DFT results

Zr$_{3}$HfZn$_{4}$ (P4/mmm) by MACE-MPA-0 (machine-learned potential) → minimum optical phonon frequency ω$_{min}$ at the Γ point (imaginary modes negative) 68.47 1/cm
Tl$_{3}$TaSe$_{4}$ (I-43m), cell parameters taken from Tl$_{3}$TaS$_{4}$ by PBEsol → minimum optical phonon frequency ω$_{min}$ at the Γ point (imaginary modes negative) 22.63 1/cm
TiWRu$_{4}$Al$_{2}$ (P4/mmm) by PET-OMAD-S (machine-learned potential) → minimum optical phonon frequency ω$_{min}$ at the Γ point (imaginary modes negative) 138.6 1/cm
MnNi$_{2}$CuN (P4/mmm) by PBEsol (remark: not the ground state) → minimum optical phonon frequency ω$_{min}$ at the Γ point (imaginary modes negative) 123.5 1/cm
IrPdCuGa (F-43m) by HSE06 → minimum optical phonon frequency ω$_{min}$ at the Γ point (imaginary modes negative) 152.2 1/cm
Li$_{2}$H$_{4}$O$_{2}$BrI (Pmm2) by r²SCAN+D3(BJ) → minimum optical phonon frequency ω$_{min}$ at the Γ point (imaginary modes negative) 46.72 1/cm, mean electronic dielectric constant ε$_{∞}$ 3.026, isotropically averaged refractive index n(λ → ∞) 1.740
Zr$_{3}$SSe$_{5}$ (P3m1), under 2 GPa pressure by PET-OMAD-S+D3(BJ) (machine-learned potential) → minimum optical phonon frequency ω$_{min}$ at the Γ point (imaginary modes negative) 38.08 1/cm
V$_{2}$Al (I4/mmm) by LDA → minimum optical phonon frequency ω$_{min}$ at the Γ point (imaginary modes negative) 268.3 1/cm
BaLaAgS$_{3}$ (Cmcm) by PBEsol → minimum optical phonon frequency ω$_{min}$ at the Γ point (imaginary modes negative) 49.08 1/cm, mean electronic dielectric constant ε$_{∞}$ 6.588, isotropically averaged refractive index n(λ → ∞) 2.567
CaOBr (C2/m) by MACE-MPA-0+D3(BJ) (machine-learned potential) → minimum optical phonon frequency ω$_{min}$ at the Γ point (imaginary modes negative) 62.29 1/cm
VMoPtNi (Pmmm) by PET-OMat-S (machine-learned potential) → minimum optical phonon frequency ω$_{min}$ at the Γ point (imaginary modes negative) 115.2 1/cm
TiNbNi$_{2}$Zn$_{2}$ (P-3m1), uniaxial [1-100] strain of -2% by r²SCAN → minimum optical phonon frequency ω$_{min}$ at the Γ point (imaginary modes negative) 103.3 1/cm
Al$_{4}$AsSb$_{3}$ (Amm2), under 1 GPa pressure by r²SCAN → minimum optical phonon frequency ω$_{min}$ at the Γ point (imaginary modes negative) 53.16 1/cm, isotropic average of the lattice thermal conductivity tensor at 300 K 41.09 W/(m K), isotopically pure lattice thermal conductivity κ$_{pure}$ at 300 K, averaged over x, y and z 42.12 W/(m K)
TiRh$_{4}$Zn$_{2}$Mg (P4/mmm) by PET-OMat-S (machine-learned potential) → minimum optical phonon frequency ω$_{min}$ at the Γ point (imaginary modes negative) 96.15 1/cm
Mn$_{2}$Fe$_{2}$Ni (I4mm), uniaxially strained by +1% along [001], zero transverse strain by PBEsol (remark: doubtful) → minimum optical phonon frequency ω$_{min}$ at the Γ point (imaginary modes negative) 119.0 1/cm
TaZnGaAl (I-4m2) by MACE-MPA-0 (machine-learned potential) → minimum optical phonon frequency ω$_{min}$ at the Γ point (imaginary modes negative) 116.4 1/cm